DFT results

DFT (PBEsol) run on K4Zn2PbSn in Amm2 finished: bulk modulus = 15 GPa
SevenNet-l3i5 (machine-learned potential) run on Rb2Li4Ac2BiSb3 in Cm finished: bulk modulus = 15 GPa
DFT (PBEsol) run on FrAt in Pm-3m finished: bulk modulus = 12 GPa
DFT (PBEsol) run on Mg4Au3In in R-3m finished: bulk modulus = 77 GPa
DFT (PBEsol) run on LaTlInBiSe4 in P2/m finished: bulk modulus = 40 GPa
GFN1-xTB (tight binding) run on SiGe2 in C222_1 finished: bulk modulus = 60 GPa
DFT (PBEsol) run on TiCo2NiSi2 in P2_1/m finished: bulk modulus = 205 GPa
PET-MAD-S 1.6 (machine-learned potential) run on MgZrRh in Pnma finished: bulk modulus = 120 GPa
DFT (r2SCAN) run on LaCu3 in P6_3/mmc finished: bulk modulus = 75 GPa
PET-MAD-S 1.6 (machine-learned potential) run on NaZn2AlSeS3 in Cm finished: bulk modulus = 57 GPa
PET-OMAD-S (machine-learned potential) run on BaInSb in Pnma finished: bulk modulus = 32 GPa
SevenNet-l3i5 (machine-learned potential) run on Ba3Mg3Au6Zn2Cd in C2 finished: bulk modulus = 42 GPa